compound  space group  case  method  remark  result
O in place of one Rh atom 4.0 Å below the Rh(110) surface  -  O relaxes off the site  RPBE on rescaled rev-vdW-DF2 geometries  the same calculation in rev-vdW-DF2 missed its lab check on pure metals  E_sub (O from H2O(g) − H2(g), Rh to Rh(s)) 3.77 eV; energy of the impurity at this site relative to the same kind of site 5.2 Å deep (negative means more stable here) 0.04 eV
single gas-phase pair of neutral Mg and Nb atoms  -  state: lowest found, energy reference: free atoms  scalar-relativistic PBE0  not checked against measurements  pair interaction energy at an interatomic distance of 0.2 Å 9231.4 eV; pair interaction energy at an interatomic distance of 0.25 Å 5702.3 eV; pair interaction energy at an interatomic distance of 0.3 Å 3712.6 eV; pair interaction energy at an interatomic distance of 0.35 Å 2544.8 eV; pair interaction energy at an interatomic distance of 0.4 Å 1823.9 eV; pair interaction energy at an interatomic distance of 0.45 Å 1345.7 eV
gaseous CuHF  -  name: fluorohydridocopper  CCSD(T)//ωB97X-D3(BJ)  not checked against measurements  vertical ionization potential 12.31 eV; adiabatic ionization energy (AIE) including structural rearrangement of the cation 7.00 eV; E(neutral) − E(anion) with both at the neutral equilibrium geometry 3.07 eV; EA_ad 3.08 eV; negative-ion vertical detachment energy 3.22 eV
one Si atom filling a single Ti vacancy 4.0 Å beneath the Al-terminated (110) facet of Al3Ti  -  Si shifts off the site during geometry optimization  rev-vdW-DF2  this method missed its lab check on pure metals  substitution energy E_sub (Si on the Ti site, elemental solid reference states) 1.99 eV
low-density amorphous structure of InGaZnO4 at 5.24 grams per cubic centimetre  -  In atom (neighbours O at 2.09, 2.12, 2.16, 2.16 and 2.21 Å; nearest metal Ga at 3.00 Å; 4.37 Å from the defect) at interstitial H (charge 0; as H on metal; nearest metals Zn at 1.7 Å, Zn at 1.8 Å, In at 3.0 Å, Zn at 3.1 Å and Ga at 3.5 Å)  HSE06 on r2SCAN geometries  a learned potential made the glass; the structure isn't a minimum in HSE06; this method's Ga and In couplings were 30 to 70% too small in two measured radicals; the isotropic part lacks core polarization; this form is never the stable one in HSE06  ¹¹⁵In hyperfine tensor average (Axx + Ayy + Azz)/3 -53.3 MHz; principal ¹¹⁵In hyperfine coupling constant of least magnitude -47.2 MHz; A_mid(¹¹⁵In) (hyperfine principal value of intermediate magnitude) -56.1 MHz; largest-magnitude principal value of the ¹¹⁵In hyperfine tensor -56.5 MHz
Mg and Ti co-doped wurtzite GaN (8.33% and 8.33% of cation sites, respectively)  -  (0001) film, εxx = εyy = 0%, single SQS cell (Ga40Mg4Ti4N48)  r2SCAN+rVV10  not checked against measurements  longitudinal acoustic velocity along c (open circuit) 7.88 km s⁻¹
surface reaction Ru(CO)4(ads) + O(ads) → Ru(CO)3(ads) + CO2(ads) on Ru(0001)  -  -  rev-vdW-DF2  this method missed its lab check; only an estimate, as no saddle converged  Ea relative to separately adsorbed reactants 1.75 eV
amorphous Al2O3 film surface with an areal OH density of 7.2/nm²  -  reaction benzotriazole → C6H4N3* + H* (by N-H scission), 1.11 nm² supercell  optB88-vdW//r2SCAN+rVV10  not checked against measurements; one patch of a glass that a learned potential made; other bonds change too; the slab has a lower form  reaction energy to the adsorbed products, relative to the separated reactants -0.97 eV
wurtzite GaN  P63mc  O on N's site next to a vacancy of Ga, charge -2, atom: O with 3 Ga at 1.89 to 1.90 Å, part of the defect  r2SCAN ΔSCF  such values missed their lab check  O 1s core-level shift with respect to O_N in the +1 charge state -1.93 eV; initial-state O 1s binding-energy shift with respect to the O_N defect with charge +1 -2.24 eV; final-state screening term in ΔEB(O 1s) relative to O_N(q = +1) 0.31 eV
amorphous In-Ga-Zn-O (In:Ga:Zn = 4:2:3)  -  O atom (bonded to 2 In and 2 Ga; to 2 In and 1 Ga without the defect; 3.70 Å from the defect) at an O vacancy (charge +2; the missing O was bonded to 1 In, 1 Ga and 1 Zn; nearest metals Zn at 2.0 Å, Ga at 2.5 Å, In at 2.5 Å, Zn at 3.2 Å and Ga at 3.6 Å)  r2SCAN meta-GGA  not checked against measurements; a learned potential made the glass; without the cell's charged background, about 0.2 eV higher per unit of positive charge; with the core hole its sign may differ  ΔEB(O 1s, initial state) with respect to the pristine-film O average 0.37 eV; initial-state O 1s core-level binding energy shift relative to the same atom in the defect-free structure 0.07 eV
CH3CH2CH2CH* → CH3CH2CH2C* + H* on Ru/Si-terminated RuSi(110) with the CsCl structure  -  -  r2SCAN+rVV10//rev-vdW-DF2  the same calculation in rev-vdW-DF2 missed its lab check  activation barrier relative to the adsorbed reactant 0.22 eV
SiH3SiH2 adsorbed on the Si-terminated (111) face of CoSi2 after preadsorption of 6.3 CH2CHCH2 species per nm²  -  surface cell area 1.12 nm²  r2SCAN+rVV10//rev-vdW-DF2  the same calculation in rev-vdW-DF2 missed its lab check on clean surfaces; the surface itself rearranges; the layer rearranges into a higher form than its reference, and a lower one may exist; a bond is so stretched that an adsorbate may be little more than its pieces; the search may have missed a lower arrangement of the layer  shift in adsorption energy vs. the clean surface (positive if weaker) 2.53 eV
amorphous In-Ga-Zn-O (In:Ga:Zn = 1:3:6)  -  O atom (bonded to 1 In, 1 Ga and 2 Zn; 3.83 Å from the defect) at an O vacancy (charge 0; the missing O was bonded to 1 In, 2 Ga and 1 Zn; nearest metals Ga at 1.7 Å, Ga at 1.7 Å, Zn at 1.8 Å, In at 2.7 Å and Ga at 3.2 Å)  r2SCAN meta-GGA  not checked against measurements; a learned potential made the glass; with the core hole its sign may differ  ΔEB(O 1s, initial state) with respect to the pristine-film O average 0.23 eV; initial-state O 1s core-level binding energy shift relative to the same atom in the defect-free structure 0.03 eV
P21/m AuAl(010) with 8.1 O atoms per nm², deposited at random and annealed  -  mean of 2 samples, 160 Å² surface cell, cell with β = 92°  r2SCAN meta-GGA  not checked against measurements; a wider cell would probably scatter more  k∥-conserving fraction of electron reflection 0.41; probability of electron reflection into another band 0.56
copper dialuminide  I4/mcm, No. 140  Mg diffusing by the vacancy mechanism, on the Al sublattice, in a pair with one Al vacancy  PBEsol on r2SCAN geometries  not checked against measurements; an upper bound; activation energies built on it missed their lab check  barrier to migration parallel to the (110) plane 1.03 eV; upper-bound activation energy for migration in three dimensions 1.49 eV; peak energy of the highest impurity–vacancy exchange step, measured from the most strongly bound impurity–vacancy pair 0.77 eV
Σ3 [1-10] asymmetric tilt grain boundary with (110)/(114) boundary planes in fcc Al  -  -  r2SCAN meta-GGA  not checked against measurements  work of separation 1.87 J m⁻²